Computed values

Formula  Case  Functional  Remark  ¹¹⁵In quadrupole coupling C_Q (eQV_zz/h) [MHz]  η (EFG)
low-density amorphous InGaZnO₄ (5.24 g/cm³)  In atom (bonded to 5 O; 3.31 Å from the defect) at an O vacancy holding one H (charge +1; as H on metal; the missing O was bonded to 2 In and 2 Zn; nearest metals In at 2.2 Å, Zn at 2.3 Å, Zn at 3.2 Å, In at 3.3 Å and Ga at 3.5 Å)  DFT-r2SCAN  such values missed their lab check, which had only other elements; a learned potential made the glass; includes a lasting rearrangement of the glass  -314  0.55